Calculated properties

Si(100)-2×1 saturated with one OH and one H per dimer (OH groups aligned on one side of the row), band of the antisymmetric deformation of CH3 bonded to Si (6 modes per cell) at the reacting site after the step O-H* + SiMe3(NMe2) → O-SiMe3* + HNMe2, slab model with a cell area of 1.2 nm² | GGA-PBEsol (remark: the product may have lower forms) | intensity-weighted mean harmonic frequency 1384 cm⁻¹
SiO₂(101) (α-cristobalite, 4.9 single silanols/nm²), band of the bend of CH bonded to two C and Hf (the 4th highest in wavenumber of 5 such; 6 modes per cell) at the reacting site after the step O-H* + Hf(MeCp)2Me(OMe) → O-Hf(MeCp)2(OMe)* + CH4, slab model with a cell area of 1.6 nm² | r²SCAN+rVV10 (remark: such values missed their lab check in r2SCAN+rVV10; the product may have lower forms) | intensity-weighted mean harmonic frequency 853 cm⁻¹ | harmonic frequency with H replaced by D 667 cm⁻¹
β-trisilicon tetranitride, Mg–H complex (Mg(Si)–Hᵢ), charge 0, Cs symmetry, local vibrational mode: the 3rd highest of 3 found about its light atoms, mostly of atoms other than the defect's H, in a phonon gap | HSE06 at r²SCAN's lattice (remark: its lab check passed, but had no case like this; may lie within the host's longitudinal optical band) | wave number within the harmonic approximation 769 cm⁻¹